| formula | symmetry | functional | remark | mixing enthalpy with respect to Fm$\bar{3}$m NiSi$_2$ and Fm$\bar{3}$m PdSi$_2$ [meV per atom] |
|---|---|---|---|---|
| NiPdSi4 | P4/mmm | HSE06 | doubtful: the cell and its end members may not have kept one structure | 14.56 |